Task: estimate the GGA-PBE result for TaMoC2 (R-3m).
Answer: density of states within about 0.2 eV of the Fermi level 0.449 states/eV per atom and mean Fermi velocity 5.627 10⁵ m/s

Task: estimate the PBEsol+D3(BJ) result for orthorhombic Pb2Si (Imm2) (4 GPa).
Answer: density of states within about 0.2 eV of the Fermi level 0.157 states/eV per atom

Q: What does GGA-PBEsol give for rhombohedral CrMoCSi (R3m)?
A: The density of states within about 0.2 eV of the Fermi level is 0.827 states/eV per atom and the mean Fermi velocity is 3.102 10⁵ m/s.

Task: estimate the GGA-PBEsol result for SiGe (P63/mmc).
Answer: density of states within about 0.2 eV of the Fermi level 0.366 states/eV per atom, shear modulus (Hill average) 28.65 GPa, Young's modulus (Hill average) 77.04 GPa and energy relative to the R3 structure 243.6 meV/atom

Task: estimate the r²SCAN+rVV10 result for hexagonal arsenic monosulfide (P6_3mc).
Answer: density of states within about 0.2 eV of the Fermi level 0.718 states/eV per atom and mean Fermi velocity 3.799 10⁵ m/s

Q: What does r²SCAN give for hexagonal TaWS2Se2 (P-6m2)?
A: The density of states within about 0.2 eV of the Fermi level is 0.414 states/eV per atom.

Q: What does WC give for monoclinic Au3PdSn4 (P2/m) (uniaxial [100] strain of +2%)?
A: The density of states within about 0.2 eV of the Fermi level is 0.338 states/eV per atom.

Q: What does r²SCAN give for trigonal zirconium ditelluride (P-3m1) (under biaxial strain of +1% in the (0001) plane)?
A: The density of states within about 0.2 eV of the Fermi level is 0.249 states/eV per atom and the mean Fermi velocity is 4.843 10⁵ m/s.

Q: What does r²SCAN+D4 give for HgGa5 (P-6m2)?
A: The density of states within about 0.2 eV of the Fermi level is 0.366 states/eV per atom.

Task: estimate the GGA-PBEsol result for orthorhombic Ni2GeSi (Pmn2_1) (under biaxial strain of -2% in the (001) plane).
Answer: density of states within about 0.2 eV of the Fermi level 0.308 states/eV per atom and mean in-plane stress, positive in tension -5.662 GPa

Q: What does GGA-PBEsol give for trigonal Hf3Ru3BiAs2 (P3)?
A: The density of states within about 0.2 eV of the Fermi level is 0.476 states/eV per atom.

Q: What does MS2 give for cubic Cs2TlMnF6 (Fm-3m)?
A: The density of states within about 0.2 eV of the Fermi level is 0.343 states/eV per atom, the spin polarisation near the Fermi level is 100 % and the largest spin moment on one atom is 3.701 μB.